Formula & Space group & Functional & Result \\
\hline
ReTa$_{3}$ & Fm$\bar{3}$m & the bands' velocities (r²SCAN, with PBEsol's spin-orbit correction) & r2SCAN plasma energy including any spin-orbit correction 7.33 eV \\
HfGe2O6 & C2/c & DFT-HSE06 & formation energy per atom -2.33 eV per atom \\
Co$_{7}$Ge & Pmm2 & phonons alone in PBEsol, with the spins held in order, at 300 K & phonon-limited electron MFP at room temperature 16.1 nm; intrinsic (phonon-limited) resistivity ρ at room temperature 12.19 μΩ·cm \\
HgPd$_{6}$Te$_{2}$ & I$\bar{4}$m2 & anisotropic Eliashberg theory in r²SCAN & r2SCAN superconducting critical temperature from the anisotropic Eliashberg equations 1.2 K \\